At the optB88-vdW level, nickel at the silver position in NaCl-type silver(I) chloride (1 in 16) shows a calculated widest band gap in the vicinity of the Fermi level of 0.248 eV and a calculated energy of the lowest unoccupied state relative to the highest occupied state of 0.000 eV. As measured, undoped AgCl (Fm-3m) has a band gap of 3.28 eV.